DFT results

At the HSEsol level, TlInF3(100) surface (I4/mmm, No. 139) (6.5 Å film) shows an E_vac − E_VBM of 5.83 eV.

At the MACE-MPA-0 (machine-learned potential) level, LaSc3Al4O12 (Im-3m, No. 229) shows a frequency of the highest optical mode at Γ in the computed cell of 814.8 cm-1.

At the PET-OMat-S (machine-learned potential) level, Ta3NbMo2 (P4/mmm) shows a lowest optical phonon frequency at Γ (imaginary shown as negative) of 60.98 cm-1.

According to MVS, LaCoNi (P-6m2, No. 187) (remark: doubtful: the average over energy may be far from the value at the Fermi level itself, and can even change the other way) has a DOS near EF (about ±0.4 eV) of 1.270 states/eV per atom.

According to r2SCAN meta-GGA, the neutral point defect Sn_Ge (next to 3 Ge and 1 Sn) in ordered Sn0.4Ge0.6 (I41, No. 80) (30-atom cell) has a mean radial shift ⟨Δr⟩ of the defect's first neighbours (negative if inward) of 0.135 Å and a largest displacement of a host atom of 0.139 Å.

According to GGA-PBEsol, the (010) surface of K2CuNbSe4 (Fddd) (6.7 Å film) has a γ_surf of 0.19 J m-2.

At the r2SCAN meta-GGA level, HT-TiPtGe(001) surface (11.2 Å film) shows a γ_surf of 2.04 J m-2.

At the PBEsol+SOC level, Ni5Cu(110) surface (P4/mmm, No. 123) (3.5 Å film) (remark: doubtful: it includes the strain energy of another functional's geometry) shows a γ_surf of 2.46 J m-2.

At the GGA-PBEsol level, the point defect S_N in HfTi3C2N2 (R-3m, No. 166) (1 in 8) shows a DOS near EF (about ±0.4 eV) of 0.321 states/eV per atom.

At the GGA-PBEsol level, a (0001) surface slab of Pt2In3 (about 11 Å thick, with Zn for the outermost In) shows a DOS near EF (about ±0.2 eV) of 0.408 states/eV per atom.

According to HSE12s, Zr2N2O(010) surface (C2/m, No. 12) (4.3 Å film) has a conduction band minimum below the vacuum level of 1.89 eV.

According to GGA-PBEsol, a neutral Ga vacancy (site 2 of 5) in Y3TiGa12 (P4/mmm) (32-atom cell, from the pure elements) (remark: doubtful) has a defect formation energy of 0.66 eV.

At the GGA-PBEsol level, PdNiGeSi(010) surface (Pmc21, No. 26) (5.9 Å film) shows a DOS near EF (about ±0.2 eV) of 0.491 states/eV per atom.

According to GFN1-xTB (tight binding), the neutral point defect V_Pt (site 3 of 4) in Pt4S2Se5Te (P3m1, No. 156) (36-atom cell) has a DOS near EF (about ±0.4 eV) of 0.423 states/eV per atom.

According to HSE06 hybrid DFT, the neutral point defect V_Cd (site 3 of 3) in MgCd3Hg4Te8 (Pm, No. 6) (32-atom cell, from the pure elements) (remark: doubtful: it includes the strain energy of another functional's geometry) has a defect formation energy of 3.27 eV.

At the DFT-LDA level, Se substituting for S (site 1 of 3) in Ag3AsS4 (Pmn21) (1 in 16) (remark: doubtful) shows a computed largest gap near EF of 0.623 eV.

At the r2SCAN meta-GGA level, the point defect Ir_V in A15 V3Sn (1 in 24) shows a substitutional energy of -1.19 eV.

At the GGA-PBEsol level, a neutral O interstitial in HfZrTaS6 (P312) (27-atom cell) shows a DOS near EF (about ±0.4 eV) of 0.303 states/eV per atom.

According to HSE06 hybrid DFT, Mg2Pd2In3(100) surface (C2/m, No. 12) (13.7 Å film) has a computed band-gap energy of 0.00 eV.

At the GGA-PBEsol level, the neutral point defect Te_S (site 1 of 3) in Cd4Hg2S5Te (C222, No. 21) (24-atom cell, from the pure elements) shows a defect formation energy of 0.58 eV.

According to PET-OMAD-S (machine-learned potential), HfB12 (Fm-3m) has an E_f of -0.19 eV/atom.

According to r2SCAN meta-GGA, RhNiP(10-10) surface (P-62m, No. 189) (10.2 Å film) has a γ_surf of 1.65 J m-2.

According to HSE06 hybrid DFT, the point defect Cd_Sn in In6Sn (R-3, No. 148) (1 in 5) (remark: doubtful: it includes the strain energy of another functional's geometry) has a substitutional energy of -0.04 eV.

At the r²SCAN+SOC level, Li2IrSi3(10-10) surface (P63/mmc, No. 194) (4.3 Å film) shows a computed band-gap energy of 0.00 eV. In the lab, bulk Li2IrSi3 (phase not stated) shows a band gap of 0 eV (a metal, no gap).